First-principles data

According to r2SCAN with half a core hole, an O atom (neighbours Ga at 1.90 Å (which has 4 O), Zn at 2.02 Å (4 O), In at 2.13 Å (5 O), In at 2.32 Å (5 O); 1.67 Å from the defect) at an O vacancy (charge +2; the missing O was bonded to 2 In, 1 Ga and 1 Zn; nearest metals Ga at 1.6 Å, Zn at 2.1 Å, In at 2.6 Å, In at 2.8 Å and Zn at 3.4 Å) in amorphous InGaZnO_x (In/Ga/Zn molar ratio 2/1/2) (remark: such values missed their lab check; a learned potential made the glass) has an oxygen K-edge absorption threshold shift ΔE relative to the same atom in the absence of the defect of 0.14 eV and a shift in the center of gravity of the O K-edge absorption relative to the same atom without the defect of -0.18 eV.

At the HSE06-D3(BJ)//r2SCAN+rVV10 level, the etch step Cl2(g) → Cl (on a further Ge) + Cl (on a further Ge), with the surface's Ge-Ge and Ge-Ge parted, and Ge-H formed (the first reaction of Cl2 near the Ge-Ge back bond of (*Ge)2GeCl2; once the site has reacted with 1 HCl) on Ge(111):H (1 H per top Ge) (cell area 1.25 nm²) (remark: its electronic state is in doubt; its k-points omit Γ, so the gap may be too wide) shows a calculated electronic gap of the thin slab model at the TS geometry, counting surface states of 0.25 eV.

At the rev-vdW-DF2 level, atomic P adsorbed on Al/Cu-terminated η2-CuAl(001) (axes b < c < a) shows a d_min(P–Al), adsorbate P to surface Al of 2.46 Å and a d_min(P–Cu), adsorbate P to surface Cu of 2.51 Å.

According to rev-vdW-DF2, the reaction SiH3Cl* → SiH2Cl* + H* on Si-terminated tetragonal MoSi2(112) precovered with 5.6 I per nm² (1.24 nm² cell) (remark: the surface itself rearranges; the layer rearranges into a higher form than its reference, and a lower one may exist; the search may have missed a lower arrangement of the layer) has a d_TS(Si-H), breaking bond of 1.95 Å, a magnitude of the imaginary frequency at the transition state in the rigid-slab approximation of 713 1/cm, a net charge on the adsorbate at the saddle point (Bader partitioning) of -0.40 e and a zero-point energy correction to the forward activation energy of -0.07 eV.

At the r2SCAN meta-GGA level, the Al_Mo + B_i defect complex in Mo [Im-3m] (108-site cell, d_pair = 4.77 Å, 1 host neighbor in common, CN(B–Mo) = 6) (remark: not checked against measurements; too high if a lone guest has a lower form; the interaction reaches far, so further shells and periodic images may matter) shows an E_bind (> 0 attractive, < 0 repulsive) of 0.364 eV.

At the DD-RSH-CAM level, calcium replacing zinc in Te1 Zn1 shows a shortest Ca–Te separation, defect charge 0 of 2.88 Å and a calcium displacement from the lattice site in the 0 charge state of 0.11 Å.

According to detailed balance with unit sticking on r2SCAN+rVV10//rev-vdW-DF2, CH3I adsorbed on Pt(111) (remark: the same calculation in rev-vdW-DF2 missed its lab check on binding energies) has a log10 of the desorption rate constant in s⁻¹ at 200 °C of 2.6, a log10 of the desorption rate constant in s⁻¹ at 300 °C of 4.7 and a log10 of the desorption rate constant in s⁻¹ at 400 °C of 6.2.

According to one-shot HSE06 on r2SCAN+rVV10 orbitals and geometries, a freestanding (010)-oriented HfO2 thin film 6 cation layers thick, cut from the ferroelectric orthorhombic Pca2_1 phase (polar axis c, 2×1 cell, bare, doped with 2 N for O and 1 O vacancy per 53 Å² cell, dopants in the middle layers) (remark: not checked against measurements; the doped film is only metastable; the k-mesh can miss a band edge) has an IP (face with the higher vacuum level prior to doping) of 8.86 eV, an ionisation potential at the surface with the lower vacuum level before doping of 8.86 eV, an EA, face with the higher undoped vacuum level of 3.73 eV, an electron affinity of the surface that had the lower vacuum level before doping of 3.72 eV and a calculated bandgap energy (counting any surface states) of 5.14 eV.

At the r2SCAN meta-GGA level, an Na atom inserted into amorphous Ta4N5 (geometry-optimized from the largest cavities, site average) (remark: this method missed its lab check; a learned potential made the glass; the glass settled further at some sites; an estimate, as the glass settled further at some sites; single hops understate the barrier to diffusion) shows a solution energy at the transition state of the lowest-barrier hop (bulk Na reference) of 2.21 eV.

At the r2SCAN meta-GGA level, Pd migration by the vacancy mechanism in RhSi [Pnma] (on Rh's site, paired with a vacancy of Rh, axes b < a < c) shows a Bader charge of Pd in the lowest-energy configuration of -0.60 e, a m_Pd, lowest-energy state of 0 μB, a ground-state relaxation volume of -4.1 Å3, a d_min(Pd-Si) in the lowest-energy configuration of 2.42 Å and a d_min(Pd-Rh) in the lowest-energy configuration of 2.82 Å.

At the r2SCAN + Landauer transport level, substitutional Sn on the Ni site of the Σ9(221)[1-10] symmetric tilt grain boundary in CsCl-type NiAl (solute coverage 4.06 atoms/nm²) (remark: this method missed its lab check on pure metals' clean boundaries; a lower structure may exist; may not be converged) shows a Δγ_GB (specific resistance change from the clean GB) of 0.23 fΩ m², a Sharvin-corrected specific resistance of 1.35 fΩ m², an average reflection probability R of 58.7 % and a Landauer G/A of 0.4365 ×10¹⁵ S/m².

At the harmonic transition-state theory on rev-vdW-DF2 level, the loss of one H atom from adsorbed HCHO to the Ru(0001) surface, leaving HCO* and H*, at a CO precoverage of 9.8 per nm² (supercell area of 1.02 nm²) (remark: this method missed its lab check on clean surfaces' barriers) shows a 200 °C forward rate constant, log10(k/s⁻¹) of 9.7, a 300 °C forward rate constant, log10(k/s⁻¹) of 10.2, a 400 °C forward rate constant, log10(k/s⁻¹) of 10.5 and a log10 of the reverse rate coefficient in s⁻¹ per surface site at 300 °C, for unit coverages of the reacting species of 6.2.

According to DD-PBE0, F on O's site in amorphous In-Zn oxide (In:Zn = 5:1) (at an O site originally bonded to In at 2.04 Å, In at 2.06 Å, In at 2.08 Å, Fermi level at the conduction band minimum, against ½F2 and ½O2) (remark: a learned potential made the glass; not checked against measurements; one site in one model; it settled at another place or with other bonds) has a formation energy in charge state +1 of -1.69 eV.

According to PBE0-D3(BJ) on r2SCAN+rVV10 geometries, the reaction Al-O + HF → Al-F + H-O of one molecule with one Al-O bond in LaAlO3 (amorphous) (on average for 2 bonds taken as representative) (remark: the same calculation in r2SCAN+rVV10 missed its lab check on reaction energies; a learned potential made the glass; the search is unsure in glasses with a metal; many such bonds gave no path; at some sites the attacked bond doesn't fully break; at some sites it includes a lasting rearrangement of the glass) has a net reaction energy E_rxn (reference: molecule in vacuum and empty glass matrix, negative values favorable) of -0.38 eV.

At the harmonic transition-state theory on r2SCAN+rVV10//rev-vdW-DF2 level, the dissociation step Mo(HBr)(NH)Br(ad) → Mo(NH)Br(ad) + HBr(ad) on β-Mo2N(001) with mixed Mo/N termination (remark: the same calculation in rev-vdW-DF2 missed its lab check on barriers; the program warned about an electronic state) shows a 200 °C forward rate constant, log10(k/s⁻¹) of 5.8, a 300 °C forward rate constant, log10(k/s⁻¹) of 6.9 and a 400 °C forward rate constant, log10(k/s⁻¹) of 7.8.

According to LAK on r2SCAN geometries, an O atom (bonded to 3 In and 1 Zn; to 2 In and 1 Zn without the defect; 2.63 Å from the defect) at interstitial H (charge -1; as H on metal; nearest metals Zn at 1.7 Å, Zn at 1.8 Å, Ga at 3.1 Å, Zn at 3.1 Å and Ga at 3.2 Å) in amorphous InGaZnO_x (In/Ga/Zn molar ratio 3/2/1) (remark: such values missed their lab check; a learned potential made the glass; usually not the lowest form at this charge) has a ¹⁷O quadrupole coupling C_Q (eQV_zz/h) of 1.84 MHz.

According to r2SCAN meta-GGA, a missing boron atom adjacent to carbon replacing nitrogen in B1 N1 [F-43m] (charge -2, C3v symmetry, atom: the defect's C, with 3 B as neighbours) has a highest local vibrational mode (LVM) frequency with only this atom allowed to move of 979 1/cm, an Einstein-oscillator wavenumber ν̃_E for one atom vibrating along its second-stiffest axis in an otherwise rigid lattice of 970 1/cm and a single-atom vibrational frequency in the softest direction with all other atoms frozen of 585 1/cm.

At the r2SCAN+rVV10 level, silver-doped tetragonal HfO2 (space group P42/nmc) with Ag on 6.25% of its cation sites and compensating vacancies on 4.69% of its O sites (zero pressure, one Hf30Ag2O61 SQS) (remark: not checked against measurements; the tetragonal cell is distorted, and is tetragonal only on average) shows a smallest pseudocubic lattice constant of 5.084 Å, a length of the middle pseudocubic axis of 5.087 Å and a max(a_pc, b_pc, c_pc) of 5.128 Å.

According to r2SCAN+rVV10, the band of the bend of OH bonded to Si (mixed with the Si-O stretch of OH bonded to Si; motion of the slab's own bonds; one mode per cell) at the reacting site before the step O-MoCl3(OH)* + H2O → O-MoCl2(OH)2* + HCl (earlier: MoCl5 binds at O-H and loses Cl as HCl, then H2O replaces the grafted group's Cl with OH, releasing HCl) on α-cristobalite SiO2(101) slab bearing 4.9 single silanols (≡Si-OH) per square nanometer of surface (1.6 nm² surface cell) (remark: such values missed their lab check in r2SCAN+rVV10) has a harmonic vibrational wavenumber ν̃ of 986 1/cm.

At the HISS level, Mg on Si's site next to Si on C's site in 4H-SiC [P63mc] (on the quasi-cubic site of C and the quasi-cubic site of Si, net spin 1 μB at charge +1 and 0 μB at charge 0, in a metastable form at charge +1) (remark: one charge is never the lowest (negative U); such values missed their lab check) shows a vertical emission energy for radiative capture of an electron by the defect in charge state +1 of 2.42 eV, a vertical optical transition energy for electron ionization at q = 0 of 3.37 eV, a vertical emission energy for radiative hole capture at charge state 0 of 0.31 eV and a vertical optical ionization energy, hole to the valence band, initial charge state +1 of 1.26 eV.

According to rev-vdW-DF2, the band of the antisymmetric Ti-O stretch of O bonded to Si and three Ti (2 modes per cell) at the reacting site after the step O-H* + SiMe3(NMe2) → O-SiMe3* + HNMe2 on O-terminated TiN(111) (a full O layer at the next N sites) with H on 1/3 of the O atoms (0.9 nm² surface cell) (remark: not checked against measurements; an idealized termination; the product may have lower forms; less sure, as it couples to atoms that were held) has a per-cell infrared absorption intensity for light polarized normal to the surface of 0.0 km/mol.

At the GGA-PBEsol level, a rock-salt MgO supercell with 6 of its 16 Mg atoms replaced by Be (single quasirandom supercell with P1 symmetry at zero stress, pseudocubic axes a, b, c from shortest to longest) (remark: not checked against measurements; the rock-salt cell is probably only metastable; the rock-salt cell is far from its ideal form; includes local shifts around the defects) shows a mean polar off-centring of magnesium along the a axis of 0.003 Å, a mean polar off-centring of magnesium along the b axis of 0.055 Å, a c component of the average Mg polar displacement of 0.072 Å and a polarization P from ionic displacements and formal charges of 18.8 μC/cm2.

According to RPBE//rev-vdW-DF2, SiH3SiH2SiH2 adsorbed on Si-terminated PtSi(011) (axes b < a < c) precovered with 15.8 Si per nm² (supercell area of 1.58 nm²) (remark: the same calculation in rev-vdW-DF2 missed its lab check on clean surfaces; the surface itself rearranges; the layer rearranges into a lower form than its reference; the search may have missed a lower arrangement of the layer) has an E_f (vs. SiH4(g), H2(g)) of -0.20 eV and a ΔE_ads relative to the clean surface (positive = weaker adsorption) of 0.06 eV.

At the HSE06-D3(BJ) on r2SCAN+rVV10 geometries level, a bilayer of MoSiGeN4 (N-Ge-N-Mo-N-Si-N from the bottom) on WSi2N4 in AbBcBbA AcCbCcA stacking (atomic planes listed from the bottom, A/B/C for anions, layers strained to share one in-plane unit cell) (remark: not checked against measurements) shows an electrostatic potential of the top vacuum region relative to the bottom one of 581.5 mV.

At the LC-ωPBE-D3(BJ)/SMD//B3LYP-D4 level, the aqueous cleavage of the Si-Si bond of SiF-Si at a corner of a ten-atom cage cut from silicon and capped with H, as on a (111) face (a cluster model of silicon) by F⁻ with NH4⁺ (3 extra explicit H2O, [preassociated etchant] = 1 M, associative mechanism) (remark: this method missed its lab check) shows a G(reactant complex) − G(separated reactants) at 25 °C of 28.1 kJ mol⁻¹, a ΔG‡(TS1) vs. separated reactants (Si–F formation, 25 °C) of 40.2 kJ mol⁻¹, a ΔG of the first intermediate (adduct) vs. separated reactants at 25 °C of 34.8 kJ mol⁻¹, a Gibbs energy of the second transition state relative to the separated reactants (Si-O forms and Si-Si breaks, 25 °C) of 106.3 kJ/mol, a Gibbs free energy of the second intermediate (bond cleaved, new group on the central atom) relative to the separated reactants at 25 °C of 94.8 kJ mol⁻¹ and a ΔG(TS3, H transfer) vs. separated reactants at 25 °C of 90.6 kJ mol⁻¹.

At the r2SCAN meta-GGA level, tetragonal (P42/nmc) ZrO2 with Ca on 6.25% of the cation sites and compensating vacancies on 3.12% of the O sites (clamped to the polar phase's (111) plane at 0% biaxial strain, in its own lowest orientation, one quasi-random Zr30Ca2O62 cell) (remark: the same calculation in r2SCAN+rVV10 missed its lab check; the polar phase is strongly distorted; the tetragonal cell has distorted in this method) shows an energy relative to the polar orthorhombic Pca2_1 film of -13.6 meV per formula unit.

At the r2SCAN+rVV10//rev-vdW-DF2 level, cyclo[CCH2CH2CHCHCH2CH2CH] on Rh(211) at a preadsorbed O coverage of 15.0 nm⁻² (supercell area of 1.07 nm²) (remark: the same calculation in rev-vdW-DF2 missed its lab check on clean surfaces; the surface itself rearranges; the search may have missed a lower arrangement of the layer; the slab's lower magnetic state isn't used) shows an E_f (vs. CH4(g), H2(g)) of 8.67 eV and a ΔE_ads relative to the clean surface (positive = weaker adsorption) of 2.26 eV.

According to r2SCAN meta-GGA, lithium replacing gallium adjacent to carbon replacing oxygen in monoclinic Ga2O3 (charge +2, at a 6-fold site of Ga, 3-fold site of O and a 4-fold site of O, C1 symmetry, atom: the defect's C, with 2 O, 1 Ga and 1 Li as neighbours) (remark: the structure may be metastable in r2SCAN) has an on-site force constant along the stiffest axis (all other atoms fixed) of 56.2 eV/Å², a self-force constant along the middle principal axis with the rest of the lattice frozen of 47.4 eV/Å² and a self-force constant along the softest principal axis with the rest of the lattice frozen of 11.1 eV/Å².

At the HSE06 on r2SCAN geometries level, Y-doped GaAs (F-43m, 6.25% of Ga sites substituted, 1.4×10²¹ cm⁻³) (non-SOC calculation, ordered array of neutral impurities, host at its undoped r2SCAN lattice constants) (remark: not checked against measurements) shows a centroid of the lowest Y d-derived conduction-band level above the VBM of 2.76 eV, a low-energy edge of the lowest yttrium d level in the conduction band above the valence-band edge of 2.47 eV, a top of the lowest Y d level in the conduction band above the valence band edge of 2.96 eV, a filling of the lowest Y d level in the conduction band of 0.0 % and a share on Y of the lowest Y d level in the conduction band of 49 %.

According to PBEsol ΔSCF on r2SCAN+rVV10 geometries, a Cl atom (bonded to Al of the surface) of reacted SiHCl3 (split into Cl2HSi (on Al and N) and Cl (on Al)) on bare AlN (10-10) substrate (adsorbed at an areal density of 1.08/nm²) (remark: not checked against measurements; other products may be lower) has a Cl 2p3/2 binding energy shift relative to Cl bonded to Si in gas-phase SiHCl3 of -2.68 eV.

According to LC-ωPBE-D3(BJ)/SMD//B3LYP-D4, the oxidation of a model Si(100) site by ClO⁻ in water (Si-Si bond of SiH2-Si, edge of a Si10 cage with H caps) (reactants plus 3 explicit H2O, etchant conc. 1 M, multistep oxidative route) (remark: this method missed its lab check) has a G(reactant complex) − G(separated reactants) at 25 °C of 40.3 kJ mol⁻¹, a ΔG‡(TS1) vs. separated reactants (Si–O formation, 25 °C) of 53.8 kJ mol⁻¹, a ΔG(INT) vs. separated reactants (adduct, 25 °C) of 50.5 kJ mol⁻¹, a Gibbs energy of the second transition state relative to the separated reactants (Si-O forms, Si-Si breaks and O-Cl breaks, 25 °C) of 89.6 kJ/mol and a Gibbs free energy of the product complex relative to the separated reactants at 25 °C of -402.1 kJ mol⁻¹.

At the r2SCAN meta-GGA level, Mo migration by the interstitial mechanism in V2N [P-31m] (remark: not checked against measurements) shows a migration energy in the (001) plane of 1.23 eV, a migration energy for three-dimensional diffusion of 1.55 eV and a formation energy of the highest transition state for Mo migration, referenced to bulk Mo of 7.65 eV.